Simulation summary

crystal  symmetry  system  functional  remark  result
Sn2 Te3  R-3m, No. 166  neutral missing Te atom (3-fold site), calculated in a cell of 35 atoms  r²SCAN+rVV10  -  mean radial displacement of the defect's first coordination shell (positive outward) 0.023 Å; maximum host-atom displacement 0.136 Å
TaMoFe4  F-43m  neutral Fe-on-Ta antisite, 24-atom cell  GGA-PBEsol  -  mean radial displacement of the defect's first coordination shell (positive outward) -0.046 Å; maximum host-atom displacement 0.152 Å
ordered PtS0.75SeTe0.25  Cm, No. 8  neutral antisite Pt on the S sublattice (site 3 of 3), calculated in a cell of 24 atoms  r²SCAN+rVV10  -  mean radial displacement of the defect's first coordination shell (positive outward) -0.054 Å; maximum host-atom displacement 0.187 Å
ordered InAs0.4Sb0.6  C2/m, No. 12  neutral missing Sb atom (site 1 of 2), calculated in a cell of 30 atoms  GGA-PBEsol  -  mean radial displacement of the defect's first coordination shell (positive outward) 0.096 Å; maximum host-atom displacement 0.108 Å
ordered In2S1.5Se1.5  Cm, No. 8  neutral missing In atom (site 3 of 4), calculated in a cell of 30 atoms  HSE  -  mean radial displacement of the defect's first coordination shell (positive outward) -0.305 Å; maximum host-atom displacement 1.483 Å
Ba2Sr3In5Sn  P-6m2  neutral Sr vacancy (5-fold site), 33-atom cell  r²SCAN  -  mean radial displacement of the defect's first coordination shell (positive outward) 0.121 Å; maximum host-atom displacement 0.261 Å
Nb1 Sb1 Ta2  P42/mmc, No. 131  neutral missing Sb atom, calculated in a cell of 32 atoms  r²SCAN  -  mean radial displacement of the defect's first coordination shell (positive outward) -0.032 Å; maximum host-atom displacement 0.051 Å
Ca2PtGe2  C2/m  neutral Ge-on-Pt antisite, 30-atom cell  r²SCAN  -  mean radial displacement of the defect's first coordination shell (positive outward) 0.047 Å; maximum host-atom displacement 0.084 Å
Ir1 O6 Sc2  P42/mnm, No. 136  neutral missing O atom (site 1 of 2), calculated in a cell of 36 atoms  r²SCAN  -  mean radial displacement of the defect's first coordination shell (positive outward) 0.256 Å; maximum host-atom displacement 0.272 Å
Co3 Ga3 Ge1  R-3m, No. 166  neutral missing Ge atom, calculated in a cell of 28 atoms  r²SCAN  -  mean radial displacement of the defect's first coordination shell (positive outward) 0.082 Å; maximum host-atom displacement 0.143 Å
CsKIn2I4  P2/m  neutral In vacancy (site 1 of 2), 32-atom cell  r²SCAN  -  mean radial displacement of the defect's first coordination shell (positive outward) 0.202 Å; maximum host-atom displacement 0.288 Å
As1 Ga7 P6  R3m, No. 160  neutral antisite Ga on the P sublattice (site 1 of 6), calculated in a cell of 42 atoms  r²SCAN  -  mean radial displacement of the defect's first coordination shell (positive outward) 0.064 Å; maximum host-atom displacement 0.105 Å
Pd8InSn2  Immm  neutral Pd-on-Sn antisite, 33-atom cell  r²SCAN  -  mean radial displacement of the defect's first coordination shell (positive outward) -0.006 Å; maximum host-atom displacement 0.045 Å
Al3 As7 Ga1 In3  Imm2, No. 44  neutral missing Al atom (site 2 of 3), calculated in a cell of 28 atoms  GGA-PBEsol  -  mean radial displacement of the defect's first coordination shell (positive outward) -0.221 Å; maximum host-atom displacement 0.356 Å
Hf3 N6 Nb1 Ta2  P3m1, No. 156  neutral antisite Nb on the Hf sublattice (site 2 of 3), calculated in a cell of 48 atoms  r²SCAN  -  mean radial displacement of the defect's first coordination shell (positive outward) -0.005 Å; maximum host-atom displacement 0.013 Å
Zr3Pd4P4  Immm  neutral Pd-on-Zr antisite (14-fold site), 33-atom cell  r²SCAN  -  mean radial displacement of the defect's first coordination shell (positive outward) 0.002 Å; maximum host-atom displacement 0.141 Å
Ge1 Se1 Te1  C2, No. 5  neutral missing Ge atom, calculated in a cell of 36 atoms  GGA-PBEsol  -  mean radial displacement of the defect's first coordination shell (positive outward) -0.486 Å; maximum host-atom displacement 2.196 Å
Co1 Se2 Zr6  P31m, No. 157  neutral missing Zr atom (14-fold site), calculated in a cell of 27 atoms  r²SCAN  doubtful: the result may have an error that comes from the set-up or the analysis  mean radial displacement of the defect's first coordination shell (positive outward) -0.147 Å
F1 K1 O6 Te3  R-3, No. 148  neutral missing K atom, calculated in a cell of 44 atoms  r²SCAN  -  mean radial displacement of the defect's first coordination shell (positive outward) 0.056 Å; maximum host-atom displacement 0.081 Å
Mo3ReS4Se4  Pmm2  neutral Se vacancy (next to 3 Mo), 24-atom cell  r²SCAN+D3(BJ)  -  mean radial displacement of the defect's first coordination shell (positive outward) -0.040 Å; maximum host-atom displacement 0.112 Å
ordered CdS0.25Se0.5Te0.25  R3m, No. 160  neutral missing Cd atom (next to 3 S and 1 Se), calculated in a cell of 32 atoms  r²SCAN  -  mean radial displacement of the defect's first coordination shell (positive outward) -0.040 Å; maximum host-atom displacement 0.283 Å
Cd1 Se4 Sn3  R-3m, No. 166  neutral antisite Se on the Sn sublattice (site 2 of 2), calculated in a cell of 32 atoms  r²SCAN  -  mean radial displacement of the defect's first coordination shell (positive outward) 0.044 Å; maximum host-atom displacement 0.379 Å
Ga1 Mg1 Pt5  P4/mmm, No. 123  neutral missing Mg atom, calculated in a cell of 28 atoms  r²SCAN  -  mean radial displacement of the defect's first coordination shell (positive outward) -0.062 Å; maximum host-atom displacement 0.067 Å
Co1 Fe6 Ni1  R-3m, No. 166  neutral missing Fe atom (next to 1 Co, 4 Fe and 3 Ni), calculated in a cell of 32 atoms  r²SCAN  -  mean radial displacement of the defect's first coordination shell (positive outward) -0.062 Å; maximum host-atom displacement 0.154 Å